Simulation summary

1. Bi2O2Te (bismuth oxytelluride) in I4/mmm, No. 139, (101)-oriented surface, film thickness 11.5 Å: PBE+D3(BJ) (remark: doubtful: it includes the strain energy of another functional's geometry) surface energy 0.70 J m-2
2. C40 vanadium disilicide, (0001)-oriented surface, film thickness 6.3 Å: PET-OMat-S (machine-learned potential) surface energy 1.99 J m-2
3. PdNiSi4 in R-3m, No. 166, (11-20)-oriented surface, film thickness 7.9 Å: PBE (remark: doubtful: it includes the strain energy of another functional's geometry) surface energy 0.85 J m-2
4. antifluorite magnesium stannide in Fm-3m, No. 225, (111)-oriented surface, film thickness 15.7 Å: PET-OMat-S (machine-learned potential) surface energy 0.43 J m-2